Computed values

formula & functional & adatom–Co bond length (shortest) at the most stable site [Å] & adsorption height at the most stable site, measured from the clean surface's topmost atom [Å] & Bader charge at the preferred adsorption site [e] & Hirshfeld spin moment (absolute value) of the adsorbed atom at its global-minimum adsorption site [μB] & energy of the hcp hollow relative to the fcc hollow [eV] \\
\hline
a single Ir adatom on Co(0001) under 3% of biaxial tension & RPBE & 2.36 & 1.78 & -0.49 & 1.46 & -0.131 \\